{"compound": "Mg4AlSb", "space_group": "R-3m", "method": "PBEsol", "remark": "doubtful", "density of states N(E) averaged over approximately E_F ± 0.4 eV [states/eV per atom]": 0.223}
{"compound": "NiPd", "space_group": "R-3m, rhombohedral", "system": "(10-10) surface, slab thickness = 4.6 Å", "method": "PBEsol", "net spin moment [Bohr magnetons per atom]": 0.54}
{"compound": "CdNa2Cl4", "space_group": "Pbam, orthorhombic", "system": "(010) surface, slab thickness = 17.7 Å", "method": "HSE06@PBE", "CBM depth below vacuum [eV]": 2.93}
{"compound": "Cs2O (cesium oxide)", "space_group": "R-3m, rhombohedral", "system": "(11-20) surface, slab thickness = 6.4 Å", "method": "r2SCAN", "E_vac − E_VBM [eV]": 2.18}
{"compound": "α-PbF2", "space_group": "Pnma", "system": "(010) surface, 3.9 Å film", "method": "PBEsol", "mean distance to the closest neighbouring atom [angstrom]": 2.283, "slab thickness between the outermost nuclei [angstrom]": 2.139, "min. internuclear distance [angstrom]": 2.244}
{"compound": "SnGeTe3Se", "system": "2D sheet", "method": "PBEsol", "remark": "doubtful: the cell and its end members may not have kept one structure", "mixing enthalpy ΔH_mix with respect to SnGeSe4 and SnGeTe4 in the same 2D structure [meV/atom]": 20.27}
{"compound": "Sc5InYN7", "space_group": "Cm, monoclinic", "method": "BLYP", "hole effective mass m_h* harmonically averaged over directions [mₑ]": 0.497}
{"compound": "Pb2SnS2Se", "space_group": "P3m1", "method": "HSE06@PBE", "theoretical E_g (direct) [eV]": 0.459}
{"compound": "Pb3Se2Te", "space_group": "C2/m, monoclinic", "system": "(010) surface, slab thickness = 20.2 Å", "method": "PBE", "mean distance to the closest neighbouring atom [angstrom]": 3.027, "slab thickness between the outermost nuclei [angstrom]": 18.27, "min. internuclear distance [angstrom]": 2.925}
{"compound": "AlAgRbKF6", "space_group": "F-43m, cubic", "system": "V_Ag× center, 40-atom simulation cell", "method": "PBEsol", "total spin moment per cell [μB]": 1, "maximum local spin moment [μB]": 0.230}
{"compound": "rock-salt manganese(II) oxide", "space_group": "Fm-3m, cubic", "system": "(001) surface, slab thickness = 6.7 Å", "method": "PBE", "remark": "not the ground state", "surface formation energy [J m-2]": 0.51}
{"compound": "Ge11Si3", "space_group": "P1, triclinic", "method": "r2SCAN+rVV10", "theoretical largest E_g near the Fermi energy [eV]": 0.657, "theoretical electronic gap between occupied and empty levels [eV]": 0.657}
{"compound": "HfZrO4", "space_group": "I41/a", "method": "WC", "remark": "doubtful: it includes the strain energy of another functional's geometry", "enthalpy of formation [eV per atom]": -3.52}
{"compound": "TiGe2O6", "space_group": "C2, monoclinic", "method": "LDA+U", "cell volume per atom [Å^3/atom]": 14.4}
{"compound": "Al5W", "space_group": "P6322, hexagonal", "system": "(10-10) surface, slab thickness = 8.4 Å", "method": "PBE", "work function [eV]": 4.19}
{"compound": "SnSi2", "space_group": "P3m1, trigonal", "system": "V_Sn× center (site 2 of 2), 24-atom simulation cell, Sn-rich chemical potentials", "method": "r2SCAN", "remark": "doubtful: it includes the strain energy of another functional's geometry", "formation energy [eV]": 1.79}
{"compound": "MnP-type palladium monosilicide", "system": "(100) surface, slab thickness = 8.3 Å", "method": "rev-vdW-DF2", "work function [eV]": 5.02}
{"compound": "Sb3N5", "space_group": "Cmcm, orthorhombic", "method": "rSCAN", "remark": "doubtful: it includes the strain energy of another functional's geometry", "enthalpy of formation [eV per atom]": 0.50}
{"compound": "Al4W", "space_group": "P1, triclinic", "system": "Cd_Al center (site 7 of 7), sublattice concentration 1/24", "method": "PBE", "unit-cell edge length a [angstrom]": 5.272, "unit cell dimension b [angstrom]": 5.306, "c [angstrom]": 9.299, "average of the 11 shortest interatomic distances from the doping site [angstrom]": 2.848, "change in average atomic volume [%]": 1.233}
{"compound": "NbYLa2O7", "space_group": "Ama2, orthorhombic", "method": "MACE-MPA-0 (machine-learned potential)", "enthalpy of formation [eV per atom]": -3.45}
{"compound": "monoclinic ZrO2", "space_group": "P21/c", "system": "(010) surface, 7.8 Å film", "observed": "bulk ZrO2 (monoclinic, P21/c): band gap 5.83 eV (direct)", "method": "PBE", "theoretical energy gap [eV]": 2.02}
{"compound": "WGeSi", "space_group": "I4mm, tetragonal", "system": "Sn_Ge center, sublattice concentration 1/9", "method": "PBE", "substitution energy E_sub [eV]": 1.17}
{"compound": "GaAlInN3", "space_group": "Cc, monoclinic", "method": "SevenNet-0 (machine-learned potential)", "cell volume per atom [Å^3/atom]": 12.6}
{"compound": "TiWSi4", "space_group": "F222", "system": "(110) surface, 8.1 Å film", "method": "PBEsol", "work function [eV]": 4.36}